Calculations on orthorhombic silver indium sulfide with MS1 (remark: doubtful: it includes the strain energy of another functional's geometry) yield a formation energy of -0.42 eV per atom.

With HSE, we obtain for rhombohedral Li4SrBi2 in R-3m, rhombohedral a calculated band gap of 0.97 eV.

Calculations on a Va_Ba^{0} center (site 1 of 3) in orthorhombic ordered BaSe0.25Te0.75 in Pmmm, orthorhombic (supercell size: 32 atoms, reference: pure elements) with WC (remark: doubtful: it includes the strain energy of another functional's geometry) yield a formation energy of 6.56 eV.

With PET-OMat-S (machine-learned potential), we obtain for orthorhombic MoPd2Ge3 in Pmc21, orthorhombic a formation energy of -0.32 eV per atom.

With PET-OMat-S (machine-learned potential), we obtain for the (001) face of orthorhombic BaInAs in Pnma, orthorhombic (9.5 Å thick layer) a surface energy of 0.39 J/m².

With GGA-PBEsol, we obtain for tetragonal YCo2BGe in I4mm, tetragonal a volume of 13.1 Å³ per atom.

Calculations on the (001) face of orthorhombic Ca6Zn5Sn in Immm, orthorhombic (7.7 Å thick layer) with OFR2 yield a density of states within about 0.2 eV of the Fermi level of 0.797 states/eV per atom.

Calculations on a Mg_Li center in tetragonal Li2VGeO5 in P4/nmm, tetragonal (25% Mg substitution) with HISS (remark: doubtful) yield a calculated widest gap near the Fermi level of 3.343 eV.

With r²SCAN, we obtain for the (110) face of tetragonal NbRuCu in I4mm, tetragonal (6.8 Å thick layer) a work function of 4.65 eV.

Calculations on the (110) surface of NbN in I41md (7.1 Å film) with r²SCAN yield a calculated smallest direct gap of 0.263 eV.

Calculations on tetragonal titanium monosulfide in I41md, tetragonal with r²SCAN+D3(BJ)-ATM yield a formation energy of -1.76 eV per atom. When TiS (NiAs type, P63/mmc) is measured, the formation enthalpy is -271.96 kJ/mol (298 K).

With HSE, we obtain for the (001) face of cubic BaPdGe in P213, cubic (13.5 Å thick layer) a calculated band gap of 0.00 eV.

Calculations on a Cu_Mg^{0} center in cubic MgLaCuZn in F-43m, cubic (supercell size: 32 atoms, reference: pure elements) with GGA-PBEsol yield a formation energy of 1.06 eV.

Calculations on a neutral Ta-on-Ti antisite in Ta3Ti2C5 in R-3m (40-atom cell) with r²SCAN+SOC yield a density of states within about 0.4 eV of the Fermi level of 0.285 states/eV per atom.

Calculations on an Au_Pt center in monoclinic PtAg2Cu3 in Cm, monoclinic (substituted fraction x = 1/9) with r²SCAN yield a substitution energy of 0.43 eV.

With PET-OMat-S (machine-learned potential), we obtain for monoclinic Mg3PdZn in C2/m, monoclinic a shear modulus (Hill average) of 22.38 GPa, a Young's modulus (Hill average) of 59.34 GPa, a Poisson's ratio (Hill average) of 0.326, a longitudinal speed of sound in a polycrystal of 4.382 km/s, a transverse speed of sound in a polycrystal of 2.227 km/s and an elastic Debye temperature of 283.5 K.